Compound & Case & Functional & Remark & Result \\
\hline
CH3CH2OH* → CH2CH2OH* + H* on Rh(111) with 2.5 Me-amd per nm² & 1.57 nm² cell, Me-amd: N,N'-dimethylacetamidinate & RPBE//rev-vdW-DF2 & not checked against measurements & surface reaction energy ΔE, each adsorbate in its own cell 0.77 eV \\
SiH2I2* → SiH2I* + I* over Si-terminated tetragonal WSi2(112) in the presence of 4.0 N(CH3)2 per nm² & 1.24 nm² surface supercell & rev-vdW-DF2 & not checked against measurements & surface reaction energy ΔE, each adsorbate in its own cell -0.92 eV \\
PtO(cod)* → Pt(cod)* + O* on the Pt(111) surface & cod: 1,5-cyclooctadiene & r²SCAN+rVV10//rev-vdW-DF2 & this method puts whole depositions too far uphill & surface reaction energy ΔE, each adsorbate in its own cell -0.60 eV \\
reaction Al(dmap)I2* → AlI2* + dmap* on Al/Cu-terminated η2-CuAl(001) (axes b < c < a) & dmap: 1-dimethylamino-2-propoxide & optB88-vdW//rev-vdW-DF2 & this method puts whole depositions too far uphill & surface reaction energy ΔE, each adsorbate in its own cell 0.39 eV \\
dissociation of Ti(cyclo[CCHCHCHCHCH])* into Ti* and cyclo[CCHCHCHCHCH]* on the Si/Ti-terminated Ti5Si3(0001) surface & - & RPBE//rev-vdW-DF2 & this method puts whole depositions too far uphill; the program warned about an electronic state & surface reaction energy ΔE, each adsorbate in its own cell 0.23 eV \\
the reaction Al(CH3CH(CH2)CH3)2(Me-amd)* → Al(CH3CH(CH2)CH3)(Me-amd)* + CH3CH(CH2)CH3* on Al-terminated NiAl(100) & Me-amd: N,N'-dimethylacetamidinate & optB88-vdW//rev-vdW-DF2 & this method puts whole depositions too far uphill & surface reaction energy ΔE, each adsorbate in its own cell -0.88 eV \\
otherwise clean GaP(110) & reaction SiH3* → SiH2* + H* (decomposition of an adsorbed fragment; the group's H moves to a surface Ga atom that is two bonds from its site, and its Si atom bonds to a surface P atom that is three or more bonds from its site) at two bonded surface atoms (Ga-SiH3 and P-H), 1.25 nm² cell & RPBE//r²SCAN+rVV10 & not checked against measurements & reaction energy 0.12 eV; reaction energy (to the product, at the best site found) -0.03 eV \\
SiH2Cl2* → SiH2Cl* + Cl* on CoSi2(111), Si-terminated, 1.3 iPr-amd nm⁻² precoverage & 1.49 nm² cell, iPr-amd: N,N'-diisopropylacetamidinate & optB88-vdW//rev-vdW-DF2 & not checked against measurements & surface reaction energy ΔE, each adsorbate in its own cell -0.77 eV \\
reaction Ni(CH2CHCH2)(Cp)* → Ni(CH2CHCH)(Cp)* + H* on Al-terminated Ni2Al3(10-11) & - & optB88-vdW//rev-vdW-DF2 & this method puts whole depositions too far uphill & surface reaction energy ΔE, each adsorbate in its own cell -2.44 eV \\
fluorinated bixbyite In2O3(111), F areal density 3.4 × 10¹⁴ cm⁻² & ligand transfer F* + Ga(NMe2)3 → NMe2* + GaF(NMe2)2, which hands NMe2 to a top In atom (originally bonded to 3 O and 3 F), surface unit cell of 1.78 nm² & RPBE//r²SCAN+rVV10 & not checked against measurements & ΔE (separated reactants → separated products, most stable surface structure found) 0.41 eV \\
Na2Si2O5 in non-crystalline form & reaction Na-O + H2 → Na-H + H-O of one molecule with one Na-O bond, attack at Na in 5-fold O coordination, breaking a typical 2.23 Å bond to O, which has 1 Si and 3 Na nearest neighbors and bond angles of 97°, 97° and 134° with that bond & rev-vdW-DF2 on r²SCAN+rVV10 geometries & the same calculation in r2SCAN+rVV10 missed its lab check on reaction energies; a learned potential made the glass; other bonds change too; the search is unsure in glasses with a metal; the attacked bond doesn't fully break & overall reaction energy from the free gas molecule and guest-free glass to the product (negative if downhill) 1.57 eV \\
the reaction CH3CH2OH* → CH2CH2OH* + H* on Mo(110) precovered with 2.3 acac per nm² & 1.75 nm² cell, acac: acetylacetonate & r²SCAN+rVV10//rev-vdW-DF2 & not checked against measurements; the layer has a lower arrangement that the search missed & surface reaction energy ΔE, each adsorbate in its own cell -0.31 eV \\
(2×1)-reconstructed Si0.5Ge0.5(100) surface with each dimer atom terminated by one chlorine atom & etch step (*Si)2GeCl2 → the surface without it + GeCl2(g) (GeCl2 leaving; once the site has reacted with 1 HCl), at the Ge that starts bonded to Cl at 2.17, Cl at 2.19, Si at 2.41 and Si at 2.43 Å, whose 2.43 Å bond breaks, whose 2.41 Å bond breaks, 1.22 nm² cell & rev-vdW-DF2//r²SCAN+rVV10 & not checked against measurements; includes the strain of a crowded layer; one random arrangement of the alloy & ΔE (adsorbed products, before desorption) 1.03 eV \\
surface reaction N2H4(ads) → NH2NH(ads) + H(ads) on Ir(211) precovered with 1.6 ethylcyclopentadienyl groups per nm² & 1.82 nm² surface supercell & rev-vdW-DF2 & not checked against measurements & surface reaction energy ΔE, each adsorbate in its own cell -0.71 eV \\
SiH2CH3–H bond-breaking step SiH3CH3* → SiH2CH3* + H* on Si-terminated Mo3Si(110) with 3.0 CO nm⁻² preadsorbed & 1.35 nm² surface supercell & r²SCAN+rVV10//rev-vdW-DF2 & not checked against measurements & surface reaction energy ΔE, each adsorbate in its own cell -0.15 eV \\
Langmuir–Hinshelwood step H2* + Cl* → HCl* + H* on Si-terminated Mo5Si3(110) & - & r²SCAN+rVV10//rev-vdW-DF2 & not checked against measurements & surface reaction energy ΔE, each adsorbate in its own cell 0.88 eV \\
clean InAs(001)(2×4)-β2 & reaction PH2C(CH3)3(g) → PHC(CH3)3* + H* (dissociative adsorption) at the two atoms of one dimer (bare As and bare As), at a top dimer, A_cell = 2.96 nm² & RPBE//r²SCAN+rVV10 & not checked against measurements & overall reaction energy, from the separated reactants to the product 0.61 eV \\
reaction AlH2(Me-amd)* → AlH(Me-amd)* + H* on Al/Ru-terminated RuAl(110) & Me-amd: N,N'-dimethylacetamidinate & RPBE//rev-vdW-DF2 & this method puts whole depositions too far uphill & surface reaction energy ΔE, each adsorbate in its own cell 0.14 eV \\
the reaction SiFI2* → SiFI* + I* on Si-terminated HfSi(210) (axes b < c < a) & - & optB88-vdW//rev-vdW-DF2 & not checked against measurements & surface reaction energy ΔE, each adsorbate in its own cell 0.04 eV \\
the reaction SiFI2* → SiI2* + F* on Si-terminated ZrSi2(021) (axes c < a < b) & - & RPBE//rev-vdW-DF2 & not checked against measurements & surface reaction energy ΔE, each adsorbate in its own cell -0.28 eV \\
the reaction Hf(N(CH3)2)2(NH2)(Cp)* → Hf(HN(CH3)2)(N(CH3)2)Cp(NH)* on Hf/N-terminated HfN(100) & - & rev-vdW-DF2 & this method puts whole depositions too far uphill & surface reaction energy ΔE, each adsorbate in its own cell 0.90 eV \\
the reaction Ru(CH3C(CH2)CC(CH2)CH3)(dmpd)* → Ru(dmpd)* + CH3C(CH2)CC(CH2)CH3* on Ru(10-11) & dmpd: 2,4-dimethylpentadienyl & RPBE//rev-vdW-DF2 & this method puts whole depositions too far uphill; close to its periodic image, so may depend on the cell's size & surface reaction energy ΔE, each adsorbate in its own cell -0.86 eV \\
Al(CH3)3* → Al(CH3)2* + CH3* on CO-precovered (6.6 nm⁻²) Al/Co-terminated CoAl(110) & 0.91 nm² surface supercell & optB88-vdW//rev-vdW-DF2 & this method puts whole depositions too far uphill; an adsorbed state may be short-lived & surface reaction energy ΔE, each adsorbate in its own cell -0.92 eV \\
the reaction Zr(CH3O)(MeCp)(CH3)* → Zr(MeCp)(CH3)* + CH3O* on Al-terminated D023-ZrAl3(110) & - & RPBE//rev-vdW-DF2 & this method puts whole depositions too far uphill & surface reaction energy ΔE, each adsorbate in its own cell -0.42 eV \\
the reaction Al(N(CH3)2)2(Cp)* → Al(N(CH3)2)2* + (Cp)* on Al/Cu-terminated θ-CuAl2(101) & - & r²SCAN+rVV10//rev-vdW-DF2 & this method puts whole depositions too far uphill; the surface itself rearranges & surface reaction energy ΔE, each adsorbate in its own cell -0.01 eV \\
amorphous SiO2 of ordinary density, built by bond switching & reaction Si-O + H2 → Si-H + H-O of one molecule with one Si-O bond, lowest found in a search over such bonds & r²SCAN on r²SCAN+rVV10 geometries & the same calculation in r2SCAN+rVV10 missed its lab check on reaction energies; the glass is a bond-switching model & overall reaction energy from the free gas molecule and guest-free glass to the product (negative if downhill) 0.31 eV \\
bare α-Al2O3(0001) & reaction SiH2(NHtBu)2 → SiH2(NHtBu)* + NHtBu* (dissociative adsorption), 1.37 nm² surface cell & HSE06-D3(BJ)//r²SCAN+rVV10 & not checked against measurements; other bonds change too & ΔE from reactants at infinite separation to product -3.76 eV \\
decomposition of SiCl2N(C(CH3)(NCH(CH3)2))(CH(CH3)2)* into SiClN(C(CH3)(NCH(CH3)2))(CH(CH3)2)* and Cl* on the Ni/Si termination of NiSi(010) (b < a < c axis convention) & - & r²SCAN+rVV10//rev-vdW-DF2 & not checked against measurements & surface reaction energy ΔE, each adsorbate in its own cell -0.46 eV \\
β-Si3N4(0001) slab with 6.0 NH2 and 6.0 NH surface sites per nm² & reaction N-H* + Al2Me6 → N-Al2Me5* + CH4 (first ligand exchange), 1.50 nm² surface cell & HSE06-D3(BJ)//r²SCAN+rVV10 & not checked against measurements & overall reaction energy ΔE (isolated reactants → isolated products) -0.81 eV; reaction energy from separated reactants to separated products at the most favorable site found -2.23 eV; ΔE (separated reactants → adsorbed products, before desorption) -1.02 eV; desorption energy of the gaseous byproduct 0.21 eV \\
clean m-ZrO2(001) & etch step F2(g) → 2 F (each on 2 Zr), with the surface's Zr-O and O-O formed, and Zr-O parted (F2 breaking its F-F bond), surface unit cell of 1.07 nm² & rev-vdW-DF2//r²SCAN+rVV10 & not checked against measurements; other bonds change too; the surface is metastable, as it has a lower form & reaction energy ΔE_r from the isolated reactants to the product -5.72 eV \\
silicon (100) surface in the 2×1 reconstruction with one chlorine atom at each end of every dimer & etch step (*Si)SiCl3 + H2O(g) → *SiH + SiCl3(OH)(g) (H2O breaking the last Si-Si back bond; once the site has reacted with 2 Cl2), 1.18 nm² supercell & RPBE//r²SCAN+rVV10 & not checked against measurements; includes the strain of a crowded layer; may include the relief of strain in an etched pit & overall reaction energy (isolated reactants to isolated products) -4.43 eV; energy of the adsorbed products relative to the separated reactants -4.21 eV; desorption energy E_des of the volatile product -0.21 eV \\
Zn2SiO4 in non-crystalline form & reaction Zn-O + HCl → Zn-Cl + H-O of one molecule with one Zn-O bond, mean value for 3 representative bonds & r²SCAN+rVV10 & this method missed its lab check on reaction energies; a learned potential made the glass; the search is unsure in glasses with a metal; many such bonds gave no path; at some sites the attacked bond doesn't fully break; at some sites it includes a lasting rearrangement of the glass & overall reaction energy from the free gas molecule and guest-free glass to the product (negative if downhill) 0.31 eV \\